According to PBEsol ΔSCF on r2SCAN geometries, Pb on Ga's site in β-Ga2O3 (space group C2/m) (charge -1, on the Ga site with 6 O at 1.94 to 2.07 Å, atom: Ga with 6 O at 1.90 to 2.05 Å, 3.1 Å from the defect) (remark: such values missed their lab check, which had only other elements) has a Ga 2p core-level shift relative to the same site in the perfect crystal of -0.44 eV and a Ga 2p binding energy minus its site-averaged value in the defect-free lattice of -0.51 eV.